{"formula": "Cd2GeN4Si", "sg": "I-42m", "xc": "MS-B86bl", "electron band mass [m0]": 0.15}